wurtzite BeTe (P63mc) (carriers: holes) was studied in a model fitted to full electron-phonon transport (PBEsol, on bands fitted to HSE06's, with spin-orbit coupling), where its maximum p-type power factor (direction-averaged, from a model fitted to full matrix elements) equals 20 μW/(cm K²).